Simulation summary

DFT (r2SCAN) predicts that tetragonal MgBeGeO₄ (I4̄) has a formation energy of -2.47 eV/atom.
DFT (r2SCAN) gives monoclinic Ba₄Au₂O (P2₁/m) a formation energy of -1.23 eV/atom.
r²SCAN+rVV10 gives monoclinic Cs₄V₂Se₇ (C2/m) a formation energy of -1.16 eV/atom.
r²SCAN+rVV10 predicts that monoclinic SrCa₂PbSe₄ (P2/m) has a formation energy of -1.92 eV/atom.
r²SCAN+rVV10 predicts that monoclinic CaBi (C2/m) has a formation energy of -0.88 eV/atom.
DFT (r2SCAN) gives monoclinic Ca₃Zr₂NbN₆ (C2/m) a formation energy of -1.64 eV/atom.
DFT (r2SCAN) predicts that scheelite-type YAsO4 (I41/a) has a formation energy of -2.61 eV/atom.
DFT (r2SCAN) predicts that tetragonal Ti₂V₂Ru (I4/mmm) has a formation energy of -0.36 eV/atom.
DFT (r2SCAN) predicts that tetragonal Ba₂ScO₃Br (P4/nmm) has a formation energy of -3.21 eV/atom.
DFT (r2SCAN) gives Zr6RuPd (I4/mmm) a formation energy of -0.32 eV/atom.
DFT (r2SCAN) predicts that Yb2SnNbO6 (C2/m) has a formation energy of -2.74 eV/atom.
DFT (r2SCAN) gives monoclinic Fe₂Rh₃ (C2/m) a formation energy of -0.07 eV/atom.
r²SCAN+U predicts that NpMo2O6 (P42/mnm) has a formation energy of -2.55 eV/atom.
DFT (r2SCAN) predicts that NbNi2Zn (P4/mmm) has a formation energy of -0.22 eV/atom.
r²SCAN+U gives triclinic Na₂CeNpBr₈ (P1̄) a formation energy of -1.97 eV/atom.
DFT (r2SCAN) predicts that orthorhombic Hf₆Rh₅Pd (Immm) has a formation energy of -0.83 eV/atom.
DFT (r2SCAN) predicts that Sr2AgAl3 (Cm) has a formation energy of -0.28 eV/atom.
DFT (r2SCAN) gives rhombohedral YTiAs₂ (R3̄m) a formation energy of -1.34 eV/atom.
r²SCAN+rVV10 predicts that triclinic C₃₂H₂₄N₂O₁₄Rh₂ (P1̄) has a formation energy of -0.21 eV/atom.
DFT (r2SCAN) predicts that tetragonal KN₃ has a formation energy of -0.19 eV/atom. In experiments on KN3 (I4/mcm), the formation enthalpy is -0.33 kcal/mol.
DFT (r2SCAN) predicts that orthorhombic BaSrPd₂As₄ (Amm2) has a formation energy of -0.90 eV/atom.
DFT (r2SCAN) predicts that orthorhombic TiNbRu (Cmcm) has a formation energy of -0.53 eV/atom.
r²SCAN+U predicts that rhombohedral Ni₅Cr(PO₄)₆ (R3) has a formation energy of -1.89 eV/atom.
DFT (r2SCAN) predicts that orthorhombic CaNi₅Al₇ (Imm2) has a formation energy of -0.53 eV/atom.
DFT (r2SCAN) predicts that Hg3(AsO4)Cl (P213) has a formation energy of -0.87 eV/atom.
DFT (r2SCAN) gives orthorhombic HfRu₆Al₅ (Immm) a formation energy of -0.74 eV/atom.
r²SCAN+rVV10 predicts that trigonal Ca₂EuP₂ (P3̄m1) has a formation energy of -1.34 eV/atom.
r²SCAN+U predicts that triclinic Bi₄CoFe₃O₁₂ (P1) has a formation energy of -1.46 eV/atom.
DFT (r2SCAN) gives Y2Pd3AlSi4 (P-4m2) a formation energy of -0.86 eV/atom.
r²SCAN+rVV10 gives tetragonal MgIn₂Bi (P4/mmm) a formation energy of -0.04 eV/atom.
DFT (r2SCAN) predicts that monoclinic Sc₃OsC₄ (C2/m) has a formation energy of -0.55 eV/atom.
r²SCAN+U+rVV10 predicts that TlMgVBr6 (C2) has a formation energy of -1.22 eV/atom.